First-principles data

compound; space group; experimental value; functional; result
C2HgN2; I-42d; density = 3.996 g/cm³ (tetragonal, 298 K); r2SCAN+rVV10; "density 4.28 g/cm³; energy above competing phases 585 meV/atom; cohesive energy 4.58 eV/atom"
Co3Ga5Sc2; Ibam; -; DFT (r2SCAN); "density 6.84 g/cm³; energy above competing phases 47 meV/atom; cohesive energy 4.06 eV/atom; states at Fermi level 0.35 per eV per atom"
t-zirconia; -; "density = 6.1 g/cm³ (tetragonal, theoretical density); ZrO2 (P21/c): cohesive energy = 7.59 eV per atom (atomization enthalpy at 298 K, from measured heats, thermochemical cycle)"; DFT (r2SCAN); "density 6.03 g/cm³; energy above competing phases 27 meV/atom; cohesive energy 7.51 eV/atom"
Cu3FeNa4O8; C2/m; -; r2SCAN+U; "density 4.44 g/cm³; energy above competing phases 28 meV/atom; states at Fermi level 0.21 per eV per atom"
FeAs2O6; P-31m; -; DFT (r2SCAN); "density 5.51 g/cm³; energy above competing phases 37 meV/atom; cohesive energy 4.40 eV/atom"
Cu3Au-type Au3Li; -; -; DFT (r2SCAN); "density 15.23 g/cm³; energy above competing phases -25 meV/atom; cohesive energy 3.33 eV/atom; states at Fermi level 0.29 per eV per atom"
Al8Fe4Tb; I4/mmm; -; DFT (r2SCAN); "density 5.23 g/cm³; energy above competing phases -27 meV/atom; states at Fermi level 0.48 per eV per atom"
BCu2InSe4; I-4; -; DFT (r2SCAN); "density 5.73 g/cm³; energy above competing phases 51 meV/atom; cohesive energy 3.66 eV/atom"
C49 titanium disilicide; Cmcm; density = 3.9 g/cm³ (C49); DFT (r2SCAN); "density 4.07 g/cm³; energy above competing phases -16 meV/atom; cohesive energy 5.22 eV/atom; states at Fermi level 0.24 per eV per atom"
CaGaP; Pnma; -; hybrid DFT (HSE06); "density 3.56 g/cm³; energy above competing phases 20 meV/atom"
InLi; Fd-3m; density = 5.158 g/cm³ (single crystal, 293 K); DFT (r2SCAN); "density 5.08 g/cm³; energy above competing phases 12 meV/atom; cohesive energy 2.35 eV/atom; states at Fermi level 0.16 per eV per atom"
Ni6SbZn; P-6m2; -; DFT (r2SCAN); "density 9.49 g/cm³; energy above competing phases 24 meV/atom; cohesive energy 4.10 eV/atom; states at Fermi level 0.63 per eV per atom"
BiI2LaO2; P4mm; -; r2SCAN+D4; "density 6.79 g/cm³; energy above competing phases 21 meV/atom"
Hf2OZr; Cc; -; DFT (LDA); "density 11.67 g/cm³; energy above competing phases 4 meV/atom; states at Fermi level 0.33 per eV per atom"
ordered AgGaTe1.5Se0.5; C2; -; r2SCAN+rVV10; "density 5.92 g/cm³; energy above competing phases 9 meV/atom; cohesive energy 3.17 eV/atom"
Cu3PS4; Pmn21; -; r2SCAN+D4; "density 4.30 g/cm³; energy above competing phases -71 meV/atom"